Crystal  Symmetry  Case  Functional  Ionisation energy [eV]
Ca$_2$GeP$_2$  Cmc2$_1$  (100) slab, 7.6 Å film  PBEsol+D3(BJ)  3.30
HRhS$_2$  -  free-standing 2D crystal  HSE  6.24
vacancy-ordered double perovskite rubidium hexachlorozirconate  -  (111) slab, 11.7 Å film  HSE  7.89
dibarium silicide  Pnma  (001) slab, 14.9 Å film  WC  2.04
BeCdZnTe3  P3m1  (11-20) surface, 4.3 Å film  r²SCAN  5.79
caesium tribromide  R$\bar{3}$m  (11$\bar{2}$0) slab, 9.6 Å film  DFT-LDA  6.35
Bi$_2$CaO$_4$  C2/m  (010) slab, 8.8 Å film  r2SCAN+D3(BJ)-ATM  5.02
ordered In$_{0.5}$Al$_{0.5}$P$_{0.5}$As$_{0.5}$  Cm  (010) slab, 10.2 Å film  TM  5.32